DFT results

Task: estimate the DFT (r2SCAN) result for a Hf(V) center (site 1 of 4) in ordered Zr0.25Ti0.75V2 (P3m1, no. 156) (1 in 24).
Answer: substitution energy 0.79 eV

Q: What does hybrid DFT (HSE06) give for an Al(B) center (3-fold site) in alpha-lanthanum metaborate (1 in 12)?
A: The substitution energy is -0.76 eV.

Task: estimate the hybrid DFT (HSE06) result for a (110) slab of Pd5Ni (P4/mmm, no. 123) (5.8 Å film).
Answer: work function 4.84 eV

Q: What does DFT (r2SCAN) give for a V(Cs)⁰ center in caesium manganese bromide (CsMnBr3) (P6_3/mmc, no. 194) (30-atom cell) (remark: not the ground state)?
A: The net spin moment of the cell is 29 μB and the largest spin moment on one atom is 4.497 μB.